DFT results

We ran DFT-HSE06 on SrZn2As2 (P-3m1) and found that its computed band gap is 1.11 eV.